According to HSE06, with r2SCAN's spin-orbit correction, Cl6 Hg3 Te2 Zr1 (P21/c) has a calculated band gap in the photodiode of 3.62 eV.
At the the Boltzmann equation for a metal (r2SCAN, scaled by Ziman's formula, with PBEsol's spin-orbit correction) level, LiMgIrIn (F-43m) (spin-orbit: if heavy) shows a phonon-limited resistivity at 77 K by Ziman's formula in r2SCAN, with any correction for spin-orbit coupling of 1.27 μΩ cm.
At the r2SCAN+rVV10 level, Bi1 S2 Sc1 (R-3m) shows a volume of 24.4 Å³/atom.
According to an independent-particle absorption spectrum (r2SCAN, shifted to HSE06's gap), Ca1 Sb2 Te4 (R-3m) has a calculated height of the onset of absorption above the band gap of 0.08 eV, a birefringence at 589 nm of 0.926 and a refractive index at 589 nm of 5.44.